Compound; System; Functional; Remark; Result
clean ruthenium (0001) surface; "reaction CoCp2 → C10H9Co* + H* (by C-H scission; CoCp2 = bis(cyclopentadienyl)cobalt) at a full inhibitor layer of acetylacetone (enol) (bound by Hacac → C5H7O2* + ½ H2; 2.5 per nm²), 1.57 nm² supercell"; r2SCAN+rVV10; "not checked against measurements; an unconfirmed saddle; the inhibitors move aside, over an unknown barrier"; "transition-state energy relative to the separated reactants -0.03 eV; ΔE‡ (from the adsorbed state) 0.86 eV; transition-state destabilization by the inhibitor (positive if raised), inhibited minus uninhibited surface at their respective best sites 1.58 eV"
amorphous HfO2 film surface with an areal OH density of 6.7/nm²; "reaction [C5H7O2]* + MoCl5 → Cl* + [C5H7O2]MoCl4* at a full inhibitor layer of acetylacetone (enol) (bound by Hacac + OH* → C5H7O2* + H2O; 3.3 per nm²), 1.19 nm² supercell"; r2SCAN+rVV10; one patch of a glass that a learned potential made; "Mo–O distance of the forming or breaking bond in the activated complex 2.08 Å; Cl–Hf distance of the forming or breaking bond in the activated complex 3.03 Å; Mo–Cl distance of the forming or breaking bond in the activated complex 3.38 Å"
amorphous SiO2 with 4.1 OH per nm²; "tricarbonyl(trimethylenemethane)ruthenium adsorbed on a full inhibitor layer of (dimethylamino)dimethyl(octyl)silane (bound by SiMe2(nOct)(NMe2) + H* → SiC10H23* + C2H7N; 2.8 per nm²), less one molecule per cell,, 1.45 nm² cell"; rev-vdW-DF2//r2SCAN+rVV10; "not checked against measurements; one patch of a glass that a learned potential made; the reference layer relaxed to a lower form; the slab has a lower form"; energy of molecular adsorption, with negative values meaning bound -0.62 eV
clean tungsten (110) surface; "reaction [C6H5O3P]H* + Hf(NMe2)4 → [C6H5O3P]Hf(NMe2)3* + HNMe2 (Hf(NMe2)4 = tetrakis(dimethylamido)hafnium) at a full inhibitor layer of phenylphosphonic acid (bound by PhPO3H2 → PC6H6O3* + ½ H2; 2.0 per nm²), supercell area 1.48 nm², p_gas = 10 Pa"; transition-state theory on rev-vdW-DF2//r2SCAN+rVV10; "not checked against measurements; an upper limit; other bonds change too; with estimated vibrations"; "common logarithm of the net per-site reaction rate in s⁻¹ at 150 °C, competition from other reactions ignored 4.1; common logarithm of the net per-site reaction rate in s⁻¹ at 250 °C, competition from other reactions ignored 4.1; common logarithm of the net per-site reaction rate in s⁻¹ at 350 °C, competition from other reactions ignored 4.0"
clean copper (111) surface; "reaction [C4H11O3Si]H* + HfCp(NMe2)3 → [C4H11O3Si]Hf(C5H5)(NMe2)2* + HNMe2 (HfCp(NMe2)3 = (cyclopentadienyl)tris(dimethylamido)hafnium) at a full inhibitor layer of butyltrihydroxysilane (bound by Si(nBu)(OH)3 → SiC4H11O3* + ½ H2; 5.4 per nm²), less one molecule per cell,, 1.48 nm² supercell"; optB88-vdW//r2SCAN+rVV10; "not checked against measurements; from a constrained structure, not a true saddle; the reference layer relaxed to a lower form"; "transition-state energy relative to the separated reactants 1.94 eV; ΔE‡ (from the adsorbed state) 2.71 eV"
TiN(100) (clean surface); "Mo(CO)6 adsorbed on a full inhibitor layer of hexanethiol (bound by HexSH → C6H13S* + ½ H2; 5.6 per nm²), supercell area 1.78 nm², p_gas = 10 Pa"; transition-state theory on r2SCAN+rVV10; "not checked against measurements; its electronic state is in doubt; with estimated vibrations"; log10(θ) at adsorption-desorption equilibrium for the intact molecule, 250 °C, reactions ignored -10.4